Simulation summary

| Crystal | Symmetry | Case | Method | Remark | Result | experiment |
|---|---|---|---|---|---|---|
| Pb2SnZr3O9 | P-3m1 | - | r2SCAN | - | ΔHf -2.60 eV per atom | - |
| 4H-SiC | P63mc | +2.4% uniaxial strain along [1-100], other dimensions held | LDA | - | direction-averaged hole mass mh (harmonic mean) 0.595 m_e | unstrained SiC (4H, P63mc): hole mass = 1 m_e (300 K) |
| Re2S3Te | #156 | - | r2SCAN | doubtful: it includes the strain energy of another functional's geometry | ΔHf -0.21 eV per atom | - |
| RuCoSn2 | P21 | - | SevenNet-0 (machine-learned potential) | - | ΔHf -0.03 eV per atom | - |
| W2Mo2Se7Te | #6 | - | PBE+D3(BJ) | - | minimum distance from Mo to its nearest neighbors 2.529 Å; maximum distance from Mo to its first-shell neighbors 2.536 Å | - |
| NaSi2N3 | #36 | shear strain of +1.12% between the [100] and [001] directions | PET-OMAD-S (machine-learned potential) | - | strain-induced change in total energy 0.334 meV/atom; shearing stress 0.919 GPa | - |
| PtNi3 intermetallic | #65 | - | WC | - | density of states within about 0.2 eV of the Fermi energy 1.616 states/eV per atom; near-EF spin polarization -66.89 %; largest atomic spin magnetic moment 0.761 μB | - |
| Sn2SSe3 | #164 | at the lattice parameters of W2SSe3 | LDA | doubtful | density of states within about 0.4 eV of the Fermi energy 0.616 states/eV per atom | - |
| AlBN2 | #164 | - | r²SCAN+rVV10 | - | a-axis length 2.856 Å; lattice parameter c 13.93 Å; density 2.220 g cm⁻³; ⟨dNN⟩ 1.649 Å | - |
| Sn | #194 | - | PBEsol | - | lowest zone-centre optic mode frequency (negative when imaginary) 27.36 1/cm | - |
| In3GaSe3S | #156 | -2% biaxial strain parallel to (0001) | PET-MAD-S 1.6+D3(BJ) (machine-learned potential) | - | atomic volume 26.6 Å3/atom | - |
| MoVS4 | P-6m2 | at 0.5 GPa | LDA | - | density of states within about 0.2 eV of the Fermi energy 0.508 states/eV per atom; largest atomic spin magnetic moment 0.000 μB | - |
| gallium indium oxide (GaInO3) | #194 | - | PBEsol | - | conduction-band effective mass 0.18 m_e | - |
| wurtzite AlP | P63mc | -2% uniaxial strain along [1-100] | PBEsol | - | lowest zone-centre optic mode frequency (negative when imaginary) 96.84 1/cm; mean high-frequency relative permittivity 8.403; polarization-averaged long-wavelength refractive index 2.899 | unstrained AlP (zincblende, F-43m): electronic permittivity = 7.6 (300 K), refractive index = 3 (298 K) |
| VHI | #194 | - | PET-OMat-S (machine-learned potential) | without LO-TO splitting | highest Γ-point phonon frequency 1923 1/cm | - |
| B1 InN | - | - | LDA | - | shear modulus (VRH average) 108.4 GPa; VRH-averaged elastic modulus E 272.0 GPa; E − EWZ 133.1 meV/atom; Voigt-Reuss-Hill Poisson ratio ν_VRH 0.255; longitudinal wave speed cL in a polycrystal 6.204 km/s; shear sound speed (polycrystalline) 3.560 km/s | - |
| SnGeO4 | #65 | - | rigid-ion Morse (force field) | - | atomic volume 10.6 Å3/atom | - |
| niobium vanadium oxide (NbV3O8) | #65 | shear strain of +6.75% between the [001] and [100] directions | PET-OMat-S (machine-learned potential) | - | strain-induced change in total energy 15.16 meV/atom; shearing stress 6.652 GPa | - |
| zinc-blende GaN | - | - | optB88-vdW | - | bulk modulus B0 160 GPa | GaN (hexagonal, P63mc): bulk modulus = 188 GPa |
| Ni4AgCuSn2 | Pm | - | PET-OMat-S (machine-learned potential) | - | atomic volume 14.1 Å3/atom | - |
| Zn2SeTe | #160 | +2.4% biaxial strain parallel to (0001) | Stillinger-Weber (force field) | - | strain-induced change in total energy 12.38 meV/atom; mean in-plane stress σ∥ (positive = tensile) 3.003 GPa | - |
| Pt3Au intermetallic | #221 | - | LDA | - | ΔHf 0.07 eV per atom | - |
| titanium tungsten nitride (TiW5N6) | #12 | - | PBEsol | - | density 14.04 g cm⁻³; ⟨dNN⟩ 2.046 Å; a-axis length 9.739 Å; lattice parameter b 4.035 Å; lattice parameter c 6.373 Å; lattice angle β of the conventional cell 96.88 deg | - |
| hcp Cu | - | +0.75% biaxial strain parallel to (10-10) | PBEsol | - | density of states within about 0.2 eV of the Fermi energy 0.326 states/eV per atom; mean Fermi velocity ⟨vF⟩ 9.668 10⁵ m/s; strain-induced change in total energy 0.896 meV/atom; mean in-plane stress σ∥ (positive = tensile) 1.791 GPa | - |